First-principles data

B4P3N (space group #215) by PET-OMAD-S (machine-learned potential) -> cell volume per atom 10.0 A^3/atom
wurtzite-derived MgGeN2 by TPSS -> conduction-band effective mass 0.23 m_0
MoS2, sheet by DFT-LDA -> mean 2D Young's modulus 138.3 N/m
cubic SnBaO3 (space group #221) by HSE06 hybrid DFT -> theoretical band gap 2.48 eV; vs measured: band gap = 2.99 eV (cubic perovskite, single crystal, 298 K, indirect, melt-grown, undoped, optical absorption)